Computed values

PdTeO3 (P21/m), +1% biaxial strain in the (001) plane by GW (G0W0 from r2SCAN) → theoretical direct gap Eg,dir 2.242 eV
Sr6AuN (C2/m) by HSE06 → average volume per atom 40.2 Å³ per atom
intermetallic Y2IrNi3 (#166) by vdW-DF-C09 → formation energy from the elements -0.60 eV/atom
intermetallic BaLa (#65) by HSE06 (remark: without LO-TO splitting) → highest phonon wavenumber at q = 0 (without LO–TO splitting) 72 1/cm